Calculations on SiH3OH···N≡C(C2H5) with B3LYP-D3(BJ) yield a stretch of the donor's bond of 0.974 pm. Calculations on hydrogen-bonded SiH3OH···N≡C(NH2) with B3LYP-D3(BJ) yield a stretch of the donor's bond of 0.982 pm. With B3LYP-D3(BJ), we obtain for SiHCl2OH···N≡C(OCH3) a stretch of the donor's bond of 1.74 pm. With B3LYP-D3(BJ), we obtain for the noncovalent adduct CF3NH2...NH2(OCH3) a stretch of the donor's bond of 0.917 pm.